Computed values

* rhombohedral Cl<sub>6</sub>K<sub>2</sub>NaY [No. 148], biaxial ε<sub>∥</sub> = -3%, (0001) plane: r²SCAN calculated band gap 6.0 eV
* rhombohedral Al<sub>3</sub>N<sub>4</sub>Sc [No. 160], using the GaAl<sub>3</sub>N<sub>4</sub> cell parameters: HSE calculated lowest direct band-gap energy E<sub>dir</sub> 4.495 eV